FeNi6Pt (space group P4/mmm, no. 123)
functional: r2SCAN
magnetic moment per atom: 0.97 μB per atom

Al4Ni (space group C2/m, no. 12), under 5 GPa pressure
functional: LDA
calculated band-gap energy: 0.00 eV

Sc2InBN4 (space group P2/m)
functional: PBE
density ρ: 4.244 g/cm3
average nearest-neighbor distance ⟨d_NN⟩: 1.765 Å
a-axis lattice constant: 5.484 Å
unit-cell parameter b: 3.400 Å
length of lattice vector c: 5.760 Å
conventional unit cell angle β: 98.34 °

Pb4SSe2Te (space group C2/m)
functional: PBE
calculated E_g (direct): 0.386 eV

hexagonal GST-147 (space group P-3m1, no. 164), biaxial ε_∥ = +1.5%, (0001) plane
functional: rev-vdW-DF2
strain energy: 2.874 meV per atom
average in-plane stress (tensile positive): 0.978 GPa

PbS2Zn (space group Pmmn, no. 59)
functional: LDA
cell volume per atom: 20.4 Å³/atom

AlCNbTi (space group P63mc, no. 186)
functional: PBEsol
mean density of states in a window of roughly ±0.4 eV centred on E_F: 0.349 states/eV per atom
total-energy difference E − E(ordered P-3m1): -23.64 meV per atom

BrNTa (space group Cmmm, no. 65), under 8 GPa pressure
functional: PBE
mean density of states in a window of roughly ±0.2 eV centred on E_F: 0.386 states/eV per atom